Within r2SCAN+rVV10, CuP4Se3Cl (P21/c) is found to have a single-layer thickness (outermost atoms, center to center) of 9.88 Å, an interlayer spacing in the crystal of 12.10 Å and a shortest interlayer contact of 3.37 Å.